DFT results

Compound & Space group & Case & Functional & Remark & Result & experiment \\
\hline
β-tin Si(001) surface & No. 141 & film 5.3 angstroms in thickness & PET-OMat-S (machine-learned potential) & - & specific surface energy 0.60 J m⁻² & Si (Fd-3m): surface energy 1.23 J/m² ({111} implied) \\
Al$_{3}$P$_{2}$As & No. 44 & point defect Cd$_{\mathrm{Al}}$ (next to 2 As and 2 P), 1 in every 15 substituted & GGA-PBEsol & - & a-axis lattice constant 3.906 Å; b 11.80 Å; cell parameter along the c axis 5.592 Å; doped-site bond distance d$_{avg}$, averaged over the 4 nearest neighbours 2.549 Å; relative change in mean atomic volume 1.129 % & - \\
SnZn$_{2}$SiN$_{4}$ & No. 7 & - & vdW-DF-C09 & - & ΔE$_{f}$ -0.67 eV per atom & - \\
AlIn2GaPAs3 & Pm & - & GGA-PBE & - & calculated E$_{g}$ 0.32 eV & - \\
ZnTl$_{2}$GeSe$_{4}$ & No. 121 & neutral point defect V$_{\mathrm{Ge}}$, 32-atom supercell & GGA-PBEsol & - & calculated largest gap near E$_{F}$ 0.250 eV; calculated E$_{LUMO}$ − E$_{HOMO}$ 0.000 eV & - \\
Zr$_{3}$CN(0001) surface & No. 148 & film 15.8 angstroms in thickness & GGA-PBE & - & N(E) within ~0.2 eV of E$_{F}$ 0.675 states/eV per atom & - \\
B11 CuTi(100) surface & - & film 7.8 angstroms in thickness & GGA-PBE & - & work function φ 3.55 eV & - \\
GeO$_{2}$(001) surface & No. 205 & film 7.1 angstroms in thickness & HSE06@PBE & - & ionization potential (IP) 9.28 eV & - \\
Bi$_{2}$Sb$_{2}$SeS$_{5}$ & - & two-dimensional structure & GGA-PBE & doubtful & ionization potential (IP) 6.08 eV & - \\
D0a Ni$_{3}$Ta(100) surface & - & film 4.3 angstroms in thickness & GGA-PBE & - & specific surface energy 2.18 J m⁻² & - \\
Pt$_{3}$Se$_{4}$S$_{2}$ & - & two-dimensional structure & r2SCAN meta-GGA & doubtful: it includes the strain energy of another functional's geometry & ΔE$_{f}$ -0.43 eV per atom & - \\
Al$_{2}$MgH$_{8}$ & No. 164 & two-dimensional structure, thickness of 3 layers & PBE+D3(BJ) & - & ionization potential (IP) 7.74 eV & - \\